## In7Cl9 in Pa-3
r2SCAN+rVV10 (on a learned potential's structures, which DFT didn't relax again where its forces were small, with any size correction from that potential's own relaxations) results
remark: here with no correction for the supercell's size
migration barrier for Cl by vacancies in all three directions: 0.64 eV

## MoTeO6 in C2/c
r2SCAN+U results
net moment: 0.0 μB/atom

## Ba3O2Te (0 1 1) surface in Immm
RPBE results
remark: on (011), next to Ba and O
barrier to splitting gaseous H2 in RPBE: 0.17 eV
transition-state energy for splitting H2 in RPBE: 0.17 eV
energy of H2's fragments side by side in RPBE: -0.46 eV

## Na2BeSiSe4 in C2/c
r2SCAN meta-GGA results
electrons' distance to the next band at their edge: 0.05 eV
holes' least distance to the next band, among the states near their edge: 0.00 eV
hole mass in the lightest direction: 0.70 mₑ
hole mass in the heaviest direction: 48.87 mₑ
distance from the holes' edge to the other spin's: 0.00 eV
holes' distance to the next band at their edge: 0.03 eV